Calculated properties

## TiVMoTe₆ (Cm)
r2SCAN+SOC results
remark: doubtful: it includes the strain energy of another functional's geometry
mixing energy relative to V₂MoTe₆ and Ti₂MoTe₆ in the C2/m structure: 5.284 meV/atom